First-principles data

Crystal & System & Method & Remark & Orders of magnitude by which uptake on Ru(0001) is faster than on InGaZnO$_4$ at 250 °C & Orders of magnitude by which uptake on Ru(0001) is faster than on InGaZnO$_4$ at 350 °C \\
\hline
bare ruthenium(0001) versus amorphous InGaZnO$_4$, OH coverage 6.9 nm⁻² & initial uptake of bis(ethylcyclopentadienyl)ruthenium with no inhibitor, precursor pressure at the surface 10 Pa & transition-state theory on r2SCAN+rVV10 (no better than guessing on published processes) & this method missed its lab check on sticking probabilities; first steps on ideal surfaces, not a film's selectivity; one patch of a glass that a learned potential made; the slab has a lower form; this approach missed its lab check on selectivity; uptake on Ru(0001) may be too high & 15.3 & 12.8 \\